{"compound": "tetragonal BaTiO3", "space_group": "P4mm", "system": "As substituting for O, lattice site of multiplicity 1 and Wyckoff letter b, bonded to 2 Ti, bond lengths averaging 2.05 Å", "method": "HSE06 hybrid DFT", "remark": "the perfect host is probably unstable at 0 K", "r_min(As–Ti), charge state q = -1 [Å]": 2.23, "As off-site displacement, q = -1 [Å]": 0.11}